a single Si adatom on Zn(0001); transition-state theory on r2SCAN+rVV10 (remark: this method missed its lab check on barriers); rate per path of hopping in the easiest direction (25 °C) 1.4e+10 s⁻¹; rate per path of hopping in the easiest direction (100 °C) 4.6e+10 s⁻¹; rate per path of hopping in the easiest direction (250 °C) 1.8e+11 s⁻¹
individual indium adatom on the surface of monolayer 1T-HfS2; transition-state theory on PBEsol with r2SCAN+rVV10's prefactor (remark: the same calculation in r2SCAN+rVV10 missed its lab check on barriers; only a scale, as the barrier is under 3 kT); rate per path of hopping in the easiest direction (250 °C) 6.4e+10 s⁻¹; rate per path of hopping in the easiest direction (400 °C) 1.2e+11 s⁻¹
single Cl adatom on the Zr(0001) surface; transition-state theory on PBEsol (remark: the same calculation in r2SCAN+rVV10 missed its lab check on barriers; only a scale, as the barrier is under 3 kT); rate per path of hopping in the easiest direction (400 °C) 2.7e+11 s⁻¹
a single H adatom on bare α-quartz SiO2(0001), closed by siloxane bridges; transition-state theory on rev-vdW-DF2 (remark: the same calculation in r2SCAN+rVV10 missed its lab check on barriers; the search for paths was incomplete; the prefactor is assumed, and may be tenfold off; only a scale, as the barrier is under 3 kT); rate per path of hopping in the easiest direction (25 °C) 5.1e+12 s⁻¹; rate per path of hopping in the easiest direction (100 °C) 6.7e+12 s⁻¹; rate per path of hopping in the easiest direction (250 °C) 9.8e+12 s⁻¹; rate per path of hopping in the easiest direction (400 °C) 1.3e+13 s⁻¹
individual boron adatom on the surface of monolayer 1T-ZrS2; transition-state theory on rev-vdW-DF2 with r2SCAN+rVV10's prefactor (remark: the same calculation in r2SCAN+rVV10 missed its lab check on barriers); rate per path of hopping in the easiest direction (25 °C) 95 s⁻¹; rate per path of hopping in the easiest direction (100 °C) 16000 s⁻¹; rate per path of hopping in the easiest direction (250 °C) 5.3e+06 s⁻¹; rate per path of hopping in the easiest direction (400 °C) 1.3e+08 s⁻¹
single Y adatom on the Al(100) surface; transition-state theory on r2SCAN+rVV10 (remark: this method missed its lab check on barriers); rate per path of hopping in the easiest direction (25 °C) 55000 s⁻¹; rate per path of hopping in the easiest direction (100 °C) 1.9e+06 s⁻¹; rate per path of hopping in the easiest direction (250 °C) 1.1e+08 s⁻¹; rate per path of hopping in the easiest direction (400 °C) 1e+09 s⁻¹
a single Rh adatom on Rh(111) with a quarter monolayer of N; transition-state theory on RPBE (remark: not checked against measurements; the added element's arrangement is assumed; the prefactor is assumed, and may be tenfold off); rate per path of hopping in the easiest direction (25 °C) 3.2 s⁻¹; rate per path of hopping in the easiest direction (100 °C) 1200 s⁻¹; rate per path of hopping in the easiest direction (250 °C) 1.1e+06 s⁻¹; rate per path of hopping in the easiest direction (400 °C) 5.1e+07 s⁻¹
single Bi adatom on the Ta(100) surface; transition-state theory on r2SCAN+rVV10 (remark: this method missed its lab check on barriers); rate per path of hopping in the easiest direction (25 °C) 4.6e-18 s⁻¹; rate per path of hopping in the easiest direction (100 °C) 4.6e-12 s⁻¹; rate per path of hopping in the easiest direction (250 °C) 3.2e-05 s⁻¹; rate per path of hopping in the easiest direction (400 °C) 0.20 s⁻¹
individual manganese adatom on the surface of monolayer 1T-HfSe2; transition-state theory on HSE06//r2SCAN+rVV10 with r2SCAN+rVV10's prefactor (remark: the same calculation in r2SCAN+rVV10 missed its lab check on barriers; the program warned about an electronic state; may depend on the cell and k-mesh); rate per path of hopping in the easiest direction (25 °C) 34000 s⁻¹; rate per path of hopping in the easiest direction (100 °C) 1.4e+06 s⁻¹; rate per path of hopping in the easiest direction (250 °C) 9.8e+07 s⁻¹; rate per path of hopping in the easiest direction (400 °C) 1e+09 s⁻¹
single Na adatom, θ-TaN(0001) with full NH coverage in place of the next N; transition-state theory on r2SCAN+rVV10 with rev-vdW-DF2's prefactor (remark: this method missed its lab check on barriers; the program warned about an electronic state; the slab's magnetism may be an artefact; an idealized termination); rate per path of hopping in the easiest direction (25 °C) 1.5e+07 s⁻¹; rate per path of hopping in the easiest direction (100 °C) 1.9e+08 s⁻¹; rate per path of hopping in the easiest direction (250 °C) 3.6e+09 s⁻¹; rate per path of hopping in the easiest direction (400 °C) 1.9e+10 s⁻¹
single Ta atom adsorbed on Au(111) at a biaxial strain of −1.5%; transition-state theory on r2SCAN+rVV10 (remark: not checked against measurements; the adatom is metastable, as it's lower once it enters or rearranges the surface; the prefactor is assumed, and may be tenfold off; only a scale, as the barrier is under 3 kT); rate per path of hopping in the easiest direction (25 °C) 9.2e+11 s⁻¹; rate per path of hopping in the easiest direction (100 °C) 1.7e+12 s⁻¹; rate per path of hopping in the easiest direction (250 °C) 3.7e+12 s⁻¹; rate per path of hopping in the easiest direction (400 °C) 6e+12 s⁻¹
a single Al adatom on Cu(111) under 1.5% of biaxial compression; transition-state theory on RPBE with r2SCAN+rVV10's prefactor (remark: not checked against measurements; only a scale, as the barrier is under 3 kT); rate per path of hopping in the easiest direction (25 °C) 4.8e+11 s⁻¹; rate per path of hopping in the easiest direction (100 °C) 6.7e+11 s⁻¹; rate per path of hopping in the easiest direction (250 °C) 9.8e+11 s⁻¹; rate per path of hopping in the easiest direction (400 °C) 1.2e+12 s⁻¹
isolated antimony adatom on Ru(0001) at full hydrogen coverage of the fcc hollows; transition-state theory on rev-vdW-DF2 (remark: the same calculation in r2SCAN+rVV10 missed its lab check on barriers; the prefactor is assumed, and may be tenfold off); rate per path of hopping in the easiest direction (25 °C) 0.00021 s⁻¹; rate per path of hopping in the easiest direction (100 °C) 0.53 s⁻¹; rate per path of hopping in the easiest direction (250 °C) 4400 s⁻¹; rate per path of hopping in the easiest direction (400 °C) 700000 s⁻¹
single Al adatom on one-layer MoTe2; transition-state theory on PBEsol with r2SCAN+rVV10's prefactor (remark: the same calculation in r2SCAN+rVV10 missed its lab check on barriers; the program warned about an electronic state); rate per path of hopping in the easiest direction (25 °C) 3.8e+08 s⁻¹; rate per path of hopping in the easiest direction (100 °C) 2.6e+09 s⁻¹; rate per path of hopping in the easiest direction (250 °C) 2.4e+10 s⁻¹; rate per path of hopping in the easiest direction (400 °C) 8e+10 s⁻¹
single copper adatom on the (111) surface of platinum with quarter-monolayer oxygen coverage; transition-state theory on RPBE with r2SCAN+rVV10's prefactor (remark: not checked against measurements; the added element's arrangement is assumed); rate per path of hopping in the easiest direction (25 °C) 1.1e+08 s⁻¹; rate per path of hopping in the easiest direction (100 °C) 8.1e+08 s⁻¹; rate per path of hopping in the easiest direction (250 °C) 8.2e+09 s⁻¹; rate per path of hopping in the easiest direction (400 °C) 3e+10 s⁻¹
single N atom adsorbed on clean NiAl(110); transition-state theory on rev-vdW-DF2 with r2SCAN+rVV10's prefactor (remark: the same calculation in r2SCAN+rVV10 missed its lab check on barriers); rate per path of hopping in the easiest direction (25 °C) 1.2e-10 s⁻¹; rate per path of hopping in the easiest direction (100 °C) 4.6e-06 s⁻¹; rate per path of hopping in the easiest direction (250 °C) 0.79 s⁻¹; rate per path of hopping in the easiest direction (400 °C) 630 s⁻¹